Calculated properties

We ran GW (G₀W₀@r2SCAN) on Na₄P₂Se₆ (P1̄) (start: r²SCAN) and found that its calculated band gap is 3.58 eV. When NiGeS (Pca2₁) is calculated with DFT-HSE06, the calculated band gap is 0.39 eV.